Computed values

PBEsol ΔSCF on r²SCAN+rVV10 geometries run on fluorinated monoclinic HfO2(-111), with 18.3 F per nm², surface Hf atom (bonded to 3 O and 4 F, and to O of the adsorbate; 2.1 Å below the adsorbate-free surface's top heavy atom) beside intact adsorbed iPrOH, coverage 0.76 per nm² (remark: its lab check passed, but had no case like this; the surface is metastable, as it has a lower form; its calibration, in a metal, may not carry over; a bond of the surface opens; less sure for a transition metal in a compound) finished: Hf 4f7/2 core-electron binding energy (CEBE) from the adsorbate-free substrate's vacuum level on a scale anchored to one measured line = 24.22 eV